* Sc2Zr2CoNiZn2 [I4mm], at 2 GPa: GGA-PBEsol min. optical phonon freq. at Γ (imag. as negative) 82.89 cm-1
* Hg1 Pd1 Zr4 [No. 123]: SevenNet-l3i5 (machine-learned potential) min. optical phonon freq. at Γ (imag. as negative) 53.65 cm-1
* Cd5 Te6 Zn1 [No. 156]: GGA-PBEsol min. optical phonon freq. at Γ (imag. as negative) 18.94 cm-1, average lattice thermal conductivity at 300 K 4.082 W m-1 K-1, lattice thermal conductivity perpendicular to the c axis at 300 K 4.179 W m-1 K-1, average lattice thermal conductivity of the isotopically pure crystal at 300 K 4.139 W m-1 K-1
* As1 Cl1 Sr2 [No. 166]: SevenNet-l3i5 (machine-learned potential) min. optical phonon freq. at Γ (imag. as negative) 69.15 cm-1
* Ag3 Ni1 Pd1 [No. 10], at a pressure of 4 GPa: MACE-MPA-0 (machine-learned potential) min. optical phonon freq. at Γ (imag. as negative) -35.95 cm-1
* Al1 Co1 Hf1 Ir1 [No. 216]: HSE min. optical phonon freq. at Γ (imag. as negative) 163.5 cm-1
* Si1 Ti1 Zr1 [No. 129]: GGA-PBEsol min. optical phonon freq. at Γ (imag. as negative) 144.2 cm-1, phonon-limited in-plane resistivity ρab at 300 K 29.32 uOhm cm, c-axis resistivity due to electron-phonon scattering at 300 K 64.81 uOhm cm, e-ph coupling constant 0.419, mean free path le of conduction electrons at 300 K 3.591 nm
* Ba1 La1 Si2 Zn2 [No. 164]: HSE min. optical phonon freq. at Γ (imag. as negative) 73.02 cm-1
* Cd2 Pd2 Sc1 [No. 12]: r²SCAN min. optical phonon freq. at Γ (imag. as negative) 73.16 cm-1
* CuCd2GaS4 [I-4], on the lattice of CuHg2GaS4: PET-OMAD-S (machine-learned potential) min. optical phonon freq. at Γ (imag. as negative) 62.55 cm-1
* Ga1 In2 N3 [No. 164], at a pressure of 20 GPa: r²SCAN min. optical phonon freq. at Γ (imag. as negative) 130.5 cm-1, average lattice thermal conductivity at 300 K 16.63 W m-1 K-1, lattice thermal conductivity perpendicular to the c axis at 300 K 15.51 W m-1 K-1, lattice thermal conductivity parallel to c (300 K) 18.88 W m-1 K-1, average lattice thermal conductivity of the isotopically pure crystal at 300 K 16.70 W m-1 K-1
* Cs2 F1 I3 V1 [No. 71]: GGA-PBEsol min. optical phonon freq. at Γ (imag. as negative) 25.59 cm-1
* Nb1 O5 V1 [No. 62]: GGA-PBEsol min. optical phonon freq. at Γ (imag. as negative) 11.45 cm-1
* Mn2 Os1 Sn1 [No. 216]: GGA-PBEsol (remark: doubtful) min. optical phonon freq. at Γ (imag. as negative) 187.2 cm-1
* Li2 Nb2 S1 Se3 [No. 156], ε = +3% along [112̄0], all other strain components zero: r²SCAN min. optical phonon freq. at Γ (imag. as negative) 44.45 cm-1
* Li3 Te2 [No. 164]: PET-OMAD-S (machine-learned potential) min. optical phonon freq. at Γ (imag. as negative) 31.44 cm-1
* D019 MoIr₃: GGA-PBEsol min. optical phonon freq. at Γ (imag. as negative) 105.1 cm-1
* copper selenophosphate [No. 215]: r²SCAN min. optical phonon freq. at Γ (imag. as negative) 59.15 cm-1, average lattice thermal conductivity at 300 K 3.557 W m-1 K-1, average lattice thermal conductivity of the isotopically pure crystal at 300 K 3.589 W m-1 K-1
* P1 Pt5 Ti1 [No. 123], under +0.75% shear between [110] and [001]: HSE min. optical phonon freq. at Γ (imag. as negative) 71.17 cm-1
* Pt2 S4 Se2 Sn1 [No. 156], uniaxial strain ε = +3% along [11̄00]: HSE06+D3(BJ) min. optical phonon freq. at Γ (imag. as negative) 32.21 cm-1
* ZrGe2O6 [P-31m]: r²SCAN min. optical phonon freq. at Γ (imag. as negative) 181.8 cm-1, average lattice thermal conductivity at 300 K 18.11 W m-1 K-1, lattice thermal conductivity perpendicular to the c axis at 300 K 18.84 W m-1 K-1, lattice thermal conductivity parallel to c (300 K) 16.67 W m-1 K-1, average lattice thermal conductivity of the isotopically pure crystal at 300 K 18.58 W m-1 K-1
* Zr3Sc3Ru2Pd4 [I4/mmm], -1.6% biaxial strain in the (110) plane: GGA-PBEsol min. optical phonon freq. at Γ (imag. as negative) 68.83 cm-1
* Heusler alloy TiRu₂Ge, under +5.4% shear between [110] and [001]: r²SCAN min. optical phonon freq. at Γ (imag. as negative) 181.6 cm-1
* MgAg2SbS4 [I-42m]: GGA-PBEsol min. optical phonon freq. at Γ (imag. as negative) 38.43 cm-1